Simulation summary

When a sheet of InGaSe2 is calculated with PBE+D3(BJ), the valence band maximum below the vacuum level is 5.91 eV.

We ran DFT-PBE on a substitutional Sb impurity at the Sn site in calcium orthostannate (Ca2SnO4) (No. 55) (1 of 4 replaced) and found that its calculated largest E_g near the Fermi energy is 2.161 eV and its calculated E_gap (HOMO-LUMO) is 0.000 eV. In experiments on undoped Ca2SnO4 (Pbam), the band gap is 5.05 eV.

When a substitutional Ga impurity at the Si site (site 1 of 2) in LaSr3Si8 (No. 155) (1 of 16 replaced) is calculated with PET-MAD-S 1.6 (machine-learned potential), the substitution energy is -0.32 eV.

When the neutral Ni self-interstitial in G-phase Ni16Ti6Ge7 (29 atoms per supercell) is calculated with DFT-PBE, the density of states N(E) averaged over approximately E_F ± 0.4 eV is 0.677 states/eV per atom.

When the (110) face of VTiSi4 (No. 22) (4.1 Å slab) is calculated with DFT-PBE, the density of states N(E) averaged over approximately E_F ± 0.2 eV is 0.695 states/eV per atom.

When a neutral P vacancy defect (site 2 of 2) in Al4P3As (No. 38) ((001)-oriented, in-plane biaxial strain of -1.2%, supercell size 32 atoms) is calculated with PBE+D3, the calculated largest E_g near the Fermi energy is 0.478 eV and the calculated E_gap (HOMO-LUMO) is 0.119 eV.

We ran DFT (r2SCAN) on a free-standing 2D crystal of 1T-tin diselenide (3-layer-thick film) and found that its electron affinity χ is 5.30 eV. In experiments on SnSe2 (P-3m1), the electron affinity is 5.18 eV (n-type).

When a film, in (001) orientation, of calcium monosilicide (CaSi) (thickness ~8 Å, Ba replacing the outermost Ca atoms) is calculated with DFT-PBEsol, the density of states N(E) averaged over approximately E_F ± 0.2 eV is 0.520 states/eV per atom.

When a substitutional Cu impurity at the Zn site in ZnCd3S2Te2 (No. 35) (1 of 4 replaced) is calculated with DFT (r2SCAN), the substitution energy is 1.59 eV.

We ran DFT (LDA) on neutral As on the In site (site 1 of 6) in In3PAsSb (No. 6) (24 atoms per supercell) and found that its calculated E_gap (HOMO-LUMO) is 0.000 eV.

We ran PET-OMat-S (machine-learned potential) on a substitutional Tl impurity at the Cd site in Sn2CdMgO6 (No. 146) (1 of 4 replaced) and found that its substitution energy is 1.64 eV.

We ran PBE+D3(BJ) on a sheet of Janus PtSSe (P3m1) (4 layers) and found that its mean nearest-neighbour distance is 2.449 angstrom, its height difference Δz between the highest and lowest atoms is 16.84 angstrom and its average interlayer spacing is 4.771 angstrom.